Crystal; System; Method; Remark; Result
bare monoclinic HfO2(001); "surface Hf atom (bonded to 5 O, and to F of the adsorbate; 0.9 Å below the adsorbate-free surface's top heavy atom) beside intact adsorbed CHF3, coverage 0.95 per nm²"; HSE06 ΔSCF on r2SCAN+rVV10 geometries; "its lab check passed, but had no case like this; the surface is metastable, as it has a lower form; its calibration, in a metal, may not carry over; a bond of the surface opens; less sure for a transition metal in a compound"; BE(Hf 4f7/2) relative to E_vac of the surface prior to adsorption (single-line experimental calibration) 22.01 eV
2H-AlN; Sb_N, charge +1, spin 1/2, about C3v symmetry, nucleus: Al with 3 N at 1.86 to 1.87 Å and 1 Sb at 2.39 Å, 2.39 Å from the atom with the most spin, mean of 3 alike; DFT-HSE06; the isotropic part lacks core polarization; "smallest-magnitude principal value of the ²⁷Al hyperfine tensor -3.52 MHz; intermediate-magnitude principal component of A(²⁷Al) -9.06 MHz; principal ²⁷Al hyperfine coupling of largest magnitude -9.32 MHz"